Simulation summary

We ran rev-vdW-DF2 on the Si-terminated HfSi(210) slab with SiH2F2 adsorbed (bulk axes b < c < a) (remark: some starts fell apart, so it may be short-lived) and found that its shortest Si-Hf distance (adsorbate Si, surface Hf) is 2.77 Å, its shortest H-Hf distance (adsorbate H, surface Hf) is 1.97 Å, its longest F-Si bond length in the adsorbate is 1.62 Å and its longest Si-H bond length in the adsorbate is 1.64 Å.